Simulation summary

[DD-r²SCAN] alpha-Al2O3, pair made of Ge substituting for Al and the O vacancy, minimum-energy configuration at every charge state (remark: the supercell may bias an open shell's anisotropy; not checked against measurements): rate of change of formation energy with (001) in-plane biaxial tensile strain at charge 0 = -97 meV/%, rate of change of the formation energy with uniaxial-stress tensile strain along [100], q = 0, lowest value over orientations = -56 meV/%, rate of change of the formation energy with uniaxial-stress tensile strain along [100], q = 0, highest value over orientations = 7 meV/%